Simulation summary

According to DFT (r2SCAN), SrNiCuGa in R3m, #160 has a plasma energy of 5.52 eV, an RMS Fermi velocity of 6.90 ×10⁵ m/s, a ρλ of 12.0 ×10⁻¹⁶ Ω m², a minimum plasma frequency of 2.70 eV, a ħω_p (max) of 6.49 eV and a product of resistivity and electron mean free path along the most favourable axis of 8.96 ×10⁻¹⁶ Ω m².

According to DFT (r2SCAN), CuAu5Al in Cmcm has a plasma energy of 5.28 eV, an RMS Fermi velocity of 8.59 ×10⁵ m/s, a ρλ of 16.1 ×10⁻¹⁶ Ω m², a minimum plasma frequency of 4.87 eV, a ħω_p (max) of 5.74 eV and a product of resistivity and electron mean free path along the most favourable axis of 14.1 ×10⁻¹⁶ Ω m².

According to DFT (r2SCAN), LaNi2In3 in P6/mmm, #191 has a plasma energy of 2.90 eV, an RMS Fermi velocity of 3.93 ×10⁵ m/s, a ρλ of 25.6 ×10⁻¹⁶ Ω m², a minimum plasma frequency of 2.67 eV, a ħω_p (max) of 3.31 eV and a product of resistivity and electron mean free path along the most favourable axis of 20.8 ×10⁻¹⁶ Ω m².

At the DFT (r2SCAN) level, ScZr2In in I4/mmm, #139 shows a plasma energy of 3.33 eV, an RMS Fermi velocity of 3.73 ×10⁵ m/s, a ρλ of 17.4 ×10⁻¹⁶ Ω m², a minimum plasma frequency of 2.16 eV, a ħω_p (max) of 3.78 eV and a product of resistivity and electron mean free path along the most favourable axis of 13.3 ×10⁻¹⁶ Ω m².

According to DFT (r2SCAN), Mn6Fe7 in R-3m, #166 has a plasma energy of 1.96 eV, an RMS Fermi velocity of 1.89 ×10⁵ m/s, a ρλ of 28.1 ×10⁻¹⁶ Ω m², a minimum plasma frequency of 0.85 eV, a ħω_p (max) of 2.32 eV and a product of resistivity and electron mean free path along the most favourable axis of 20.0 ×10⁻¹⁶ Ω m².

At the DFT (r2SCAN) level, Ca2Ru3CuGe4 in P-4m2, #115 shows a plasma energy of 3.14 eV, an RMS Fermi velocity of 3.47 ×10⁵ m/s, a ρλ of 18.3 ×10⁻¹⁶ Ω m², a minimum plasma frequency of 2.38 eV, a ħω_p (max) of 3.45 eV and a product of resistivity and electron mean free path along the most favourable axis of 14.9 ×10⁻¹⁶ Ω m².

According to DFT (r2SCAN), Hf3Ru2 in P4/mmm, #123 has a plasma energy of 3.49 eV, an RMS Fermi velocity of 4.08 ×10⁵ m/s, a ρλ of 19.3 ×10⁻¹⁶ Ω m², a minimum plasma frequency of 2.49 eV, a ħω_p (max) of 3.90 eV and a product of resistivity and electron mean free path along the most favourable axis of 15.5 ×10⁻¹⁶ Ω m².

According to DFT (r2SCAN), ScRhPtSn in F-43m has a plasma energy of 5.31 eV, an RMS Fermi velocity of 5.77 ×10⁵ m/s and a ρλ of 10.4 ×10⁻¹⁶ Ω m².